DFT results

We ran r2SCAN+rVV10 on the (010) face of Sr3As2 [Immm] (8.9 Å thin film) and found that its E_vac − E_VBM is 3.2 eV. When the (100) surface of InGaPAs [Pmm2] (10.1 Å film) is calculated with LAK, the E_vac − E_VBM is 5.3 eV. We ran r2SCAN+D3(BJ) on a two-dimensional (2D) nanosheet of Sc2CF2 [P-3m1] (1 ML) and found that its E_vac − E_VBM is 5.0 eV. We ran HISS on the (010) face of Ga2SSeTe [Cm] (9.7 Å thin film) and found that its E_vac − E_VBM is 6.4 eV. We ran r²SCAN on a neutral missing O atom (V_{O}) (next to 1 Pt and 2 Sn) in a sheet of PtSnO4 (supercell of 36 atoms) (remark: doubtful) and found that its E_vac − E_VBM is 7.3 eV. When a two-dimensional (2D) nanosheet of beta-CuI [P-3m1] (3-layer) is calculated with v2-sregTM, the E_vac − E_VBM is 4.9 eV. As measured, CuI (F-43m) has an ionisation energy of 6 eV (photoemission threshold). When the (11-20) face of Ga2InBAs4 [R3m] (5.9 Å thin film) is calculated with GGA-PBEsol, the E_vac − E_VBM is 4.6 eV. We ran HSE on the (100) surface of H2V2O5 [C2/m] (11.9 Å film) and found that its E_vac − E_VBM is 6.7 eV. When a two-dimensional (2D) nanosheet of VOF3 is calculated with GGA-PBEsol, the E_vac − E_VBM is 9.7 eV. We ran HSEsol on the (100) face of ZnBaOS [Pca2_1] (15.6 Å thin film) and found that its E_vac − E_VBM is 5.0 eV. When the (10-10) face of Cd6Se5Te [P31m] (19.6 Å thin film) is calculated with vdW-DF, the E_vac − E_VBM is 5.6 eV. We ran HSE on the (010) face of V2Co2O7 [C2/m] (8.5 Å thin film) and found that its E_vac − E_VBM is 7.2 eV. We ran HSE on the (010) face of VAgK2S4 [Fddd] (16.1 Å thin film) and found that its E_vac − E_VBM is 5.4 eV. When the (100) surface of InAlS2 [I4/mcm] (11.7 Å film) is calculated with HSE, the E_vac − E_VBM is 5.4 eV. When the (010) face of AuYSrSe3 [P2_1/m] (4.1 Å thin film) is calculated with r²SCAN, the E_vac − E_VBM is 5.3 eV. We ran r²SCAN on a thin (11-20)-oriented layer of Sn2MgAs2 (about 8 Å thick, orientation given in the ordered crystal's axes, with lead in place of the outermost tin) and found that its E_vac − E_VBM is 4.5 eV.